First-principles data

We ran r²SCAN on an H atom (neighbours Zn at 1.66 Å (which has 3 O), Zn at 1.69 Å (3 O); nearest O at 2.78 and 2.81 Å) at an O vacancy holding one H (charge 0; as H on metal; the missing O was bonded to 1 In and 3 Zn; nearest metals Zn at 1.9 Å, Zn at 2.1 Å, Zn at 2.3 Å, In at 2.5 Å and Ga at 3.7 Å) in amorphous InGaZnO4 (cooled at 270 K/ps) (remark: not checked against measurements; a learned potential made the glass; the structure isn't a minimum in HSE06; this form is never the stable one in HSE06) and found that its A$_{iso}$(¹H) is 27.8 MHz, its ¹H A-tensor principal value (smallest by absolute value) is 24.7 MHz, its ¹H hyperfine coupling tensor principal component (intermediate in magnitude) is 25.1 MHz and its principal ¹H hyperfine coupling constant of greatest magnitude is 33.6 MHz.